Calculated properties

| Formula | Case | Theory | Remark | Initial-state O 1s binding energy relative to the average for oxygen in the defect-free film [eV] | Initial-state oxygen 1s core-electron binding energy minus that of the same atom without the defect [eV] |
|---|---|---|---|---|---|
| amorphous InGaZnO4 (cooled at 3 K/ps) | O atom (bonded to 1 In, 1 Ga and 1 Zn; to 2 In, 1 Ga and 1 Zn without the defect; 2.50 Å from the defect) at an O vacancy (charge +2; the missing O was bonded to 1 In, 1 Ga and 2 Zn; nearest metals Zn at 1.8 Å, Zn at 1.8 Å, Ga at 2.7 Å, In at 3.0 Å and Zn at 3.0 Å) | r²SCAN | not checked against measurements; a learned potential made the glass; includes a lasting rearrangement of the glass; without the cell's charged background, about 0.2 eV higher per unit of positive charge; with the core hole its sign may differ | 0.25 | 0.21 |